Ca3Zr2O7 in the Ruddlesden-Popper structure, (001) film at 0% biaxial strain, space group Cmc21 by r2SCAN+rVV10 (remark: not checked against measurements) -> CN_eff(Zr) 6, greatest distance of any Zr atom from its ideal site 0.13 Å, greatest distance of any O atom from its ideal site 0.70 Å
rearranged form of amorphous SiO2 with OH, after replacing 1.4 OH per nm² by Cl, reaction OH(surface) + 1/2 Cl2(g) → Cl(surface) + 1/2 O2(g) + 1/2 H2(g), 1.45 nm² cell by RPBE//r2SCAN+rVV10 (remark: not checked against measurements; one patch of a glass that a learned potential made) -> mean energy of reaction for building up this coverage from zero 1.58 eV
glassy InGaZnO4, Zn atom (bonded to 4 O; 3.55 Å from the defect) at an O vacancy holding one H (charge -1; as H on metal; the missing O was bonded to 2 Ga and 1 Zn; nearest metals In at 2.0 Å, In at 2.1 Å, In at 2.4 Å, Ga at 2.8 Å and Ga at 3.5 Å) by DFT (r2SCAN) (remark: not checked against measurements; a learned potential made the glass; it may ionize in a larger cell; metals trap two of the electrons, and in HSE06 such forms are almost never as stable as charge +1; without the cell's charged background, about 0.2 eV higher per unit of positive charge; with the core hole its sign may differ) -> ΔE_B(Zn 1s, initial state) with respect to the pristine-film Zn average 0.40 eV, initial-state contribution to the Zn 1s binding energy shift, referenced to the same atom with no defect present -0.06 eV
H-capped silicon (100)-(2×1) surface, one H on each atom of the dimers, reaction Si-H* + BuPO3H2 → Si-O2P(OH)Bu* + H2 (BuPO3H2 = butylphosphonic acid), 1.18 nm² cell by optB88-vdW//r2SCAN+rVV10 (remark: not checked against measurements) -> ΔE, separated reactants → adsorbed products -1.27 eV, overall reaction energy, separated reactants to separated products -1.19 eV, E_des of the gaseous product 0.08 eV
clean (111) surface of Al, reaction MoF6 → MoF5* + F* (dissociative adsorption), 1.10 nm² cell by r2SCAN+rVV10 (remark: this method missed its lab check on barriers; a barrierless path may exist) -> activation energy from the adsorbed state 0.21 eV, relative energy of the transition state (zero = separated reactants) -3.43 eV, barrier for the reverse reaction 0.11 eV
Ru(chd) adsorbed on Ru(0001), chd: 1,3-cyclohexadiene by rev-vdW-DF2 (remark: this method missed its lab check) -> formation energy (reference species: Ru(s), CH4(g), H2(g)) 5.57 eV
gas-phase ion-pair formation e⁻ + Ti(NHMe)(OMe)3 → Ti(OMe)3⁻ + NHMe⁺ (rearranged) + e⁻ by B2GP-PLYP-D3(BJ)//ωB97X-D3(BJ) (remark: not checked against measurements) -> thermochemical threshold at 0 K 9.28 eV
adsorbed GeH4 on a hydroxylated monoclinic HfO2(-111) slab with 2.3 terminal OH, 2.3 bridging OH and 2.3 H2O per square nanometre, coverage 0.76 per nm², intact by ωB97M-V//r2SCAN+rVV10 (remark: not checked against measurements) -> electronic adsorption energy ΔE_ads, exothermic negative -0.40 eV
amorphous In-Ga oxide (In:Ga = 1:5), Ga atom (bonded to 4 O; 3.93 Å from the defect) at an O vacancy holding two H (charge 0; as two H on metals; the missing O was bonded to 3 Ga; nearest metals Ga at 2.0 Å, Ga at 2.0 Å, Ga at 2.5 Å, Ga at 3.2 Å and Ga at 3.6 Å) by LAK on r2SCAN geometries (remark: such values missed their lab check; a learned potential made the glass) -> C_Q (e²qQ/h) of ⁷¹Ga -13.8 MHz
a Ga vacancy near the interface of Al2O3 on GaN(0001), 6.1 Å into the GaN from interface 1, the Ga face, (0001), of GaN against Al2O3, at a site bonded to 4 N, Fermi level at the VBM of GaN, against α-Ga by DFT (r2SCAN) (remark: one site in one model; a broken-symmetry spin state; not checked against measurements) -> formation energy, charge state +1 7.40 eV
pristine (0001) facet of α-phase Al2O3, C atom (bonded to 3 H and C; one of 2 alike) of intact adsorbed iPrOH, coverage 0.73 per nm² by HSE06 ΔSCF on r2SCAN+rVV10 geometries (remark: not checked against measurements) -> core-level C 1s binding-energy shift (relative to C bonded to 3 H and C in gaseous iPrOH) -0.30 eV
lithium–titanium neutral-atom pair in isolation, lowest electronic state found, head-on collision, by centre-of-mass energy by scalar-relativistic PBE0 (remark: not checked against measurements) -> minimum approach distance at an energy of 1000 eV 0.2535 Å, minimum approach distance at an energy of 3000 eV 0.1385 Å
CoSi in P213, stoichiometric crystal by RPBE + transition-state theory with r2SCAN vibrations (remark: the same calculation in r2SCAN missed its lab check on diffusion in compounds; the vibrations' electronic state is unsure; a lower path may exist) -> log₁₀(D / cm² s⁻¹) for net Si transport at 100 °C (non-tracer) -33.9, log₁₀(D / cm² s⁻¹) for net Si transport at 300 °C (non-tracer) -22.2, log₁₀(D / cm² s⁻¹) for net Si transport at 400 °C (non-tracer) -19.0
CH3CC adsorbed on W(110) by rev-vdW-DF2 -> shortest C–W bond length between adsorbate and surface 2.01 Å, longest carbon-carbon bond length in the adsorbate 1.52 Å, intra-adsorbate C–H bond length 1.10 Å
brookite SnO2, stress-free by HSE06 on r2SCAN+rVV10 geometries (remark: the same calculation in r2SCAN+rVV10 missed its lab check; the brookite cell's phonons weren't tested) -> energy difference ΔE relative to the rutile structure 166.6 meV per formula unit
e + TiHF2 → F + TiHF+ + 2e (dissociative ionization, gas phase) by ωB97M-V//ωB97X-D3(BJ) (remark: not checked against measurements) -> thermochemical threshold at 0 K 13.94 eV